DFT results

BEEF-vdW predicts that a neutral Ga-on-Se antisite (site 6 of 7) in Ga7AlSe7S (P3m1) (48-atom cell) (remark: doubtful: the moment doesn't fit the electron count, so bands are partly filled on this k-mesh) has a net spin moment of the cell of 0.613 μB and a largest spin moment on one atom of 0.085 μB.

TASK predicts that a neutral Cd monovacancy in tetragonal BeCdSe2 (P-4m2) (32 atoms per supercell) has a net spin moment of the cell of 2 μB and a largest spin moment on one atom of 0.198 μB.

optB88-vdW predicts that the neutral H self-interstitial in trigonal Cs3H2Br (P-3m1) (24 atoms per supercell) has a net spin moment of the cell of 1 μB and a largest spin moment on one atom of 0.129 μB.

r²SCAN+rVV10 gives Cd substituting for In (site 2 of 2) in epsilon-InSe (P-6m2) (1 in 16) (remark: doubtful: the moment doesn't fit the electron count, so bands are partly filled on this k-mesh) a net spin moment of the cell of 0.556 μB and a largest spin moment on one atom of 0.038 μB.

DFT (LDA) gives a neutral Al monovacancy (site 2 of 2) in monoclinic Ga4Al2N3P3 (P2) (24 atoms per supercell) (remark: doubtful) a net spin moment of the cell of 0.000 μB and a largest spin moment on one atom of 0.000 μB.

HLE17 predicts that N substituting for O in BeCdO2 (I-42d) (12.5% N) has a net spin moment of the cell of 1.001 μB and a largest spin moment on one atom of 0.608 μB.

hybrid DFT (HSE06) gives In substituting for Sr in SrTa2O6 (Pnma) (1 in 4) (remark: doubtful: two programs disagree under PBEsol) a net spin moment of the cell of 1 μB and a largest spin moment on one atom of 0.327 μB.

TM gives As substituting for O (next to 1 Ni) in rhombohedral Ba3NiO4 (R-3c) (1 out of 16) a net spin moment of the cell of 7 μB and a largest spin moment on one atom of 1.355 μB.

r²SCAN+rVV10 predicts that rhombohedral CoSi31 (R3) (pair in the close arrangement) (remark: doubtful: the moment doesn't fit the electron count, so bands are partly filled on this k-mesh) has a net spin moment of the cell of 2.231 μB and a largest spin moment on one atom of 1.634 μB.

HLE17 predicts that Pb substituting for Al (site 1 of 2) in tetragonal Ga2Al3N5 (I-4m2) (1 out of 15) has a net spin moment of the cell of 1.01 μB and a largest spin moment on one atom of 0.171 μB.

DFT (r2SCAN) predicts that a neutral Cd vacancy (site 3 of 3) in Cd3HgTe4 (P3m1) (32-atom cell) (remark: doubtful: the moment doesn't fit the electron count, so bands are partly filled on this k-mesh) has a net spin moment of the cell of 0.563 μB and a largest spin moment on one atom of 0.095 μB.

DFT (r2SCAN) predicts that C substituting for N (site 5 of 6) in triclinic BaWN3 (P1) (1 out of 18) has a net spin moment of the cell of 1 μB and a largest spin moment on one atom of 0.166 μB.

DFT (LDA) predicts that a neutral In monovacancy (site 1 of 8) in a sheet of In8TeS2Se5 (32 atoms per supercell) (remark: doubtful) has a net spin moment of the cell of 0.329 μB and a largest spin moment on one atom of 0.061 μB.

SCAN+rVV10 gives V substituting for Ga (site 2 of 2) in γ-GaSe (R3m) (7.14% V) a net spin moment of the cell of 2 μB and a largest spin moment on one atom of 2.003 μB.

rVV10 predicts that Sb substituting for Si in orthorhombic silicon disulfide (Ibam) (1 out of 12) has a net spin moment of the cell of 1 μB and a largest spin moment on one atom of 0.205 μB.

DFT (r2SCAN) gives Nb substituting for Zr (site 3 of 6) in orthorhombic Zr6O11 (Pmm2) (Nb doping level: 8.33%) a net spin moment of the cell of 1 μB and a largest spin moment on one atom of 0.540 μB.

DFT (r2SCAN) predicts that S substituting for Br in tetragonal potassium tetrabromoplatinate (K2PtBr4) (P4/mmm) (1 out of 16) has a net spin moment of the cell of 1 μB.

DFT-PBEsol predicts that F substituting for O (site 1 of 6) in monoclinic TaNbO5 (C2) (1 out of 30) (remark: doubtful) has a net spin moment of the cell of 0.435 μB and a largest spin moment on one atom of 0.033 μB.

r²SCAN+rVV10 gives Pb substituting for Al (site 2 of 2) in rhombohedral Ga3AlAs4 (R3m) (1 out of 6) (remark: doubtful) a net spin moment of the cell of 0.339 μB and a largest spin moment on one atom of 0.036 μB.

DFT (LDA) gives Pb substituting for Ga in monoclinic Ag2Ga2S3Te (C2) (1 out of 8) (remark: doubtful) a net spin moment of the cell of 0.095 μB and a largest spin moment on one atom of 0.009 μB.

r²SCAN+rVV10 gives Al substituting for Sn (site 2 of 2) in trigonal TiSn4S10 (P-3m1) (1 out of 16) a net spin moment of the cell of 1 μB and a largest spin moment on one atom of 0.092 μB.

rVV10 predicts that a neutral O monovacancy (site 2 of 3) in orthorhombic trivanadium heptoxide (V3O7) (Pmmn) (40 atoms per supercell) (remark: doubtful: the moment doesn't fit the electron count, so bands are partly filled on this k-mesh) has a net spin moment of the cell of 5.662 μB and a largest spin moment on one atom of 0.894 μB.

DFT (r2SCAN) gives Zn substituting for Al in ScIn2AlN4 (P2/m) (1 in 4) (remark: doubtful) a net spin moment of the cell of 0.951 μB.

DFT (r2SCAN) predicts that a neutral Rh monovacancy in monoclinic Li2CuRhO4 (P2/m) (32 atoms per supercell) has a net spin moment of the cell of 5 μB and a largest spin moment on one atom of 0.814 μB.